According to r²SCAN+rVV10, Cr(110)/LaAlO3(10−14) (remark: this method failed a lab check: a work of adhesion's change between two substrates) has a work of separation (WoS) of 1.90 J m-2, an adhesion energy Wad (capped at twice the metal's surface energy) of 1.90 J m-2 and a θc of 113 °.

According to r²SCAN+rVV10, bilayer YCBr (remark: this method failed a lab check: normal stiffness) has an out-of-plane interlayer stiffness of 41.5 GPa/nm.

At the r²SCAN+rVV10 with HSE06 band edges level, ZrSe2 on Mo0.25W0.75S2 shows a conduction band lineup (ZrSe2 measured from Mo0.25W0.75S2) of -0.989 eV.

At the r²SCAN+rVV10 level, the PrH2(110) (Fm-3m)/AlGaN2(100) (Pmc2_1) [wurtzite (11-20)] interface, lattice match 2 shows a shortest film–substrate distance of 1.77 Å and an interfacial dipole energy of -2.52 eV.

At the r²SCAN level, orthorhombic Li2SiS3 (Cmc2_1) shows a work of adhesion at the interface with Ag(001) calculated with the r2SCAN functional of 0.25 J m-2, a specific interfacial energy in contact with silver (001) using the r2SCAN functional of 1.03 J m-2 and a wetting ratio with the silver (001) surface calculated using the r²SCAN meta-GGA of 0.13.

According to r²SCAN with HSE06 band edges, the Ga/InAlP2(001) metal-semiconductor junction (remark: this method failed a lab check: a barrier's change between two contacts on one III–V crystal; this method failed a lab check: a barrier's change between two nitrides or other such compounds on Si or Ge) has an n-type Schottky barrier height of 1.09 eV and a p-type Schottky barrier height of 1.14 eV.

At the r²SCAN+rVV10 level, the TaAs2(10-1) (C2/m)/In(101) (I4/mmm) interface, lattice match 2 shows a work of interfacial separation of 1.05 J m-2, a shortest film–substrate distance of 2.77 Å and a CPD of 0.944 eV.

According to r²SCAN+rVV10, Cu(111)/MgF2(110) (remark: this method failed a lab check: a work of adhesion's change between two substrates) has a work of separation (WoS) of 0.560 J m-2, an adhesion energy Wad (capped at twice the metal's surface energy) of 0.562 J m-2 and a θc of 134 °.

At the r²SCAN+rVV10 level, the Ru(10-10) (P6_3/mmc)/AlN(10-10) (P6_3mc) interface, lattice match 2 (remark: this method failed a lab check: work of separation) shows a work of interfacial separation of 2.87 J m-2.

According to r²SCAN+rVV10, the CoAl(110) (Pm-3m)/AlGaN2(100) (Pmc2_1) [wurtzite (11-20)] interface has a shortest film–substrate distance of 2.07 Å and an interfacial dipole energy of 0.546 eV.

At the r²SCAN+rVV10 with HSE06 band edges level, Fm-3m Cs2PtCl6(111) on P4/ncc Sr3SiO5(101) shows a valence band lineup (Cs2PtCl6 measured from Sr3SiO5) of -1.43 eV and a conduction band lineup (Cs2PtCl6 measured from Sr3SiO5) of -3.89 eV.

At the r²SCAN+rVV10 with HSE06 band edges level, a Sc2S3(001) (Fddd)/MoTe2(0001) (P6_3/mmc) heterostructure shows a valence band lineup (Sc2S3 measured from MoTe2) of -0.385 eV and a conduction band lineup (Sc2S3 measured from MoTe2) of 0.338 eV.